Computed values

When the 13 O atoms (those within 4 Å of the defect) at an O vacancy (charge +2; the missing O was bonded to 2 In and 1 Ga; nearest metals Ga at 1.3 Å, In at 2.4 Å, In at 2.5 Å, Zn at 2.9 Å and In at 3.3 Å) in a-In–Ga–Zn–O with cation ratio In:Ga:Zn = 10:1:1 is calculated with r2SCAN (remark: not checked against measurements; a learned potential made the glass; includes a lasting rearrangement of the glass; without the cell's charged background, about 0.2 eV higher per unit of positive charge), the average initial-state O 1s BE shift vs. the same atoms in the defect-free cell is -0.07 eV.